formula	symmetry	functional	ratio of the highest to the middle plasma frequency
W3O5(PO4)2	P-1	r2SCAN+rVV10	1.3